Simulation summary

Formula & Symmetry & Case & Functional & Remark & Result \\
\hline
GaZn₂NO₂ & Cmc2₁ & point defect Cd_Ga, 1 out of 6 & DFT (PBEsol) & - & ΔE_sub 3.9 eV \\
Zn₄Pt₅Zr(110) surface & P4/mmm & 4.1 Å slab & r2SCAN meta-GGA & doubtful & density of states within about 0.2 eV of the Fermi energy 0.441 states/eV per atom \\